Formula	Space group	System	Functional	Remark	Result
(110) L10 NiFe surface	-	d_slab = 5.2 Å	PBEsol	-	mean distance to the nearest neighbour 2.437 Å; distance between the film's outermost nuclei 3.457 Å; shortest distance between two atoms 2.424 Å
(112̄0) trigonal lanthanum yttrium oxide surface	P3m1	d_slab = 3.8 Å	PBE0@PBE	-	computed band gap 5.02 eV
(101̄0) trigonal BaSr₂O₃ surface	P3̄m1	d_slab = 6.4 Å	PBEsol	-	surface energy 1.29 J/m²
TaP	P-6m2	(11-20) surface, 6.6 Å film	RPBE	-	density of states within about 0.2 eV of the Fermi level 0.532 states/eV per atom
3R-MoSSe	-	sheet, layer count 1	PBE+rVV10L	-	cleavage energy 0.32 J/m²
monoclinic K₅SnAs₃	P2₁/c	neutral As vacancy defect (6-fold site), relative to the pure elements, supercell of 36 atoms	PBEsol	-	formation energy 1.48 eV
La3Co4Sn13	Pm-3n	neutral Sn vacancy (12-fold site), 40-atom cell	PBEsol	-	density of states within about 0.4 eV of the Fermi level 0.399 states/eV per atom
Mg5ZnO6	Cmmm	neutral Mg vacancy (site 2 of 3), 24-atom cell, from the pure elements	PBEsol	-	formation energy 8.17 eV
monoclinic In₆Te₂Se₃S	Cm	-	r2SCAN+D3(BJ)	-	formation energy -0.59 eV per atom
(112̄0) trigonal GaBP₂ surface	P3m1	d_slab = 5.2 Å	PBEsol	doubtful: the gap is so narrow that the bands may be crossed or inverted	computed band gap 0.04 eV
TaC	P63mc	-	PBE	-	density of states within about 0.4 eV of the Fermi level 0.365 states/eV per atom
MgZnO2	P3m1	(11-20) surface, 6.5 Å film	BLYP	doubtful: it includes the strain energy of another functional's geometry	surface energy 1.04 J/m²
TiSi	Cmmm	(010) surface, 16.5 Å film	PBEsol	-	density of states within about 0.2 eV of the Fermi level 0.646 states/eV per atom
LaAgOS	P4/nmm	(100) surface, 12.3 Å film	r2SCAN	-	ionization energy 4.09 eV
(100) PbFCl-type SrFCl surface	-	d_slab = 6.2 Å	MACE-MPA-0 (machine-learned potential)	-	surface energy 0.46 J/m²
hexagonal BaLaAl₂Si₂	P6/mmm	neutral Si vacancy defect, 36 atoms/cell	PBEsol	-	density of states within about 0.4 eV of the Fermi level 0.545 states/eV per atom